Simulation summary

InGaAsBi (R3m), (11-20) surface, 13.2 Å film
functional: PET-OMAD-S (machine-learned potential)
surface energy: 0.4 J/m2

AlMoRu2 (Fm-3m, No. 225), Re incorporated on the Mo sublattice, site fraction 1/8
functional: revPBE
remark: doubtful
density of states within about 0.4 eV of the Fermi level: 0.807 states/eV per atom

Al3GaPSb3(010) surface (Cm, No. 8), thickness t = 10.6 Å
functional: DFT-r2SCAN
electron affinity: 4.4 eV

Cu2GaAl2 (P3m1), (11-20) surface, 8.2 Å film
functional: rev-vdW-DF2
work function: 4.6 eV

FTeY(100) surface (P4/nmm, No. 129), thickness t = 12.2 Å
functional: DFT-PBE
ionization potential: 4.6 eV

InN3Ti2(10-10) surface (P-3m1, No. 164), thickness t = 8.0 Å
functional: SevenNet-0 (machine-learned potential)
surface energy: 1.2 J/m2

metacinnabar (HgS), (110) slab, thickness t = 6.2 Å
functional: DFT-PBEsol
mean distance to the nearest neighbour: 2.490 Å
distance between the film's outermost nuclei: 4.458 Å
shortest distance between two atoms: 2.463 Å

Ge3N4 (I-43d, No. 220), neutral F at an interstitial site, 28-atom supercell, N-rich conditions
functional: WC
remark: doubtful: it includes the strain energy of another functional's geometry
formation energy: 1.2 eV

AsBr3Cl2Mg4 (P31m, No. 157), S incorporated on the Br sublattice, site fraction 1/9
functional: DFT-PBEsol
net spin moment of the cell: 0.998 μB
largest spin moment on one atom: 0.269 μB

BrCa2F3 (R3m, No. 160)
functional: DFT-PBEsol
volume: 17 Å³/atom

SiTa2 (Fm-3m, No. 225), neutral vacant Ta site, 24-atom supercell
functional: PW91
density of states within about 0.4 eV of the Fermi level: 0.643 states/eV per atom

Br3Cl3Cs2Ga2(110) surface (Fmm2, No. 42), thickness t = 15.0 Å
functional: DFT-PBEsol
ionization potential: 5.5 eV

HgMgSeTe(11-20) surface (P3m1, No. 156), thickness t = 8.9 Å
functional: DFT-PBEsol
electron affinity: 4.4 eV

Ge2O12Si3Zr (P1, No. 1)
functional: r²SCAN+D3(BJ)-ATM
remark: doubtful: it includes the strain energy of another functional's geometry
formation energy: -2.7 eV/atom

Ge3Si2Sn(010) surface (Imm2, No. 44), 18.0 Å thick hydrogen-passivated film
functional: HSE06@PBE
ionization potential: 4.4 eV

FeTi2S4 (C2/m)
functional: DFT-PBEsol
volume: 15 Å³/atom